## W4Te3Se5, freestanding sheet
HSE06@PBE results
remark: doubtful
EA: 2.95 eV

## chalcopyrite CGSe, (1 1 0) surface, 17.7 Å slab
DFT (PBE) results
EA: 4.25 eV
experiment: CuGaSe2 (I-42d): electron affinity = 4 eV

## SnO, sheet
DFT (PBEsol) results
remark: doubtful: the cells may differ in a second way, such as a distortion that only some of them made, so their differences needn't come from the stated change
EA: 2.61 eV

## ferroelectric LiNbO3 in R3c, (11-20) surface, 10.3 Å film
HSE06@PBE results
EA: 3.08 eV
experiment: LiNbO3 (R3c): electron affinity = 1.5 eV

## gallium monoselenide (GaSe), neutral Se vacancy defect in a sheet, 36-atom supercell
DFT (PBEsol) results
EA: 4.65 eV

## zircon-type lanthanum orthovanadate, (1 1 0) surface, 7.9 Å slab
hybrid DFT (HSE06) results
EA: 3.76 eV

## Ga3Al2P5 in R3m, (11-20) surface, 3.9 Å film
DFT (r2SCAN) results
EA: 3.72 eV

## boron nitride (BN) in F-43m, (1 1 0) surface, 16.6 Å slab
PBE0@PBE results
EA: 3.29 eV
experiment: BN (cubic, F-43m): electron affinity = -0.3 eV